reaction MoCp(CO)2(NO)* → MoCp(CO)2* + NO* on Mo(110) precovered with 1.7 (Cp) per nm², 1.75 nm² cell by harmonic transition-state theory on optB88-vdW//rev-vdW-DF2 (remark: the same calculation in rev-vdW-DF2 missed its lab check on clean surfaces' barriers; an adsorbed state may be short-lived; it may split as it lands; the barrier may be too high, as the path starts above the reactants' lowest state; may be too fast, as any rise to the separated fragments isn't counted) -> log10 k_f(200 °C) in s⁻¹ 5.2, log10 k_f(300 °C) in s⁻¹ 6.6, log10 k_f(400 °C) in s⁻¹ 7.5
reaction CH2C(O)CHC(CH)O* + O* → CH2C(O)CHC(C)O* + OH* on the Ru(10-11) surface by harmonic transition-state theory on RPBE//rev-vdW-DF2 -> log10 of the site-normalized forward rate constant in s⁻¹ at unit coverages, 200 °C -0.6, log10 of the site-normalized forward rate constant in s⁻¹ at unit coverages, 300 °C 1.8, log10 of the site-normalized forward rate constant in s⁻¹ at unit coverages, 400 °C 3.5, log10 of the reverse rate coefficient in s⁻¹ per surface site at 300 °C, for unit coverages of the reacting species 3.5
the reaction Ir(CH2CHCH2)(CO)3* + O* → Ir(CH2CHCH)(CO)3* + OH* on Ir(211) by harmonic transition-state theory on r²SCAN+rVV10//rev-vdW-DF2 (remark: the same calculation in rev-vdW-DF2 missed its lab check on barriers; the barrier may be far too high, as the path may not begin at the reactant's lowest pose; further bonds break past the saddle) -> log10 of the site-normalized forward rate constant in s⁻¹ at unit coverages, 200 °C -6.3, log10 of the site-normalized forward rate constant in s⁻¹ at unit coverages, 300 °C -2.9, log10 of the site-normalized forward rate constant in s⁻¹ at unit coverages, 400 °C -0.5, log10 of the reverse rate coefficient in s⁻¹ per surface site at 300 °C, for unit coverages of the reacting species -9.4
reaction Rh(C2H4)2(acac)* → Rh(C2H4)(acac)* + C2H4* on Rh(211), acac: acetylacetonate by harmonic transition-state theory on optB88-vdW//rev-vdW-DF2 (remark: the same calculation in rev-vdW-DF2 missed its lab check on barriers; DFT didn't follow the whole path) -> log10 k_f(200 °C) in s⁻¹ 10.8, log10 k_f(300 °C) in s⁻¹ 11.4, log10 k_f(400 °C) in s⁻¹ 11.7, log10 of the reverse rate coefficient in s⁻¹ per surface site at 300 °C, for unit coverages of the reacting species -2.4, log10 of the probability of reaction per surface impingement from the gas at 300 °C 0.0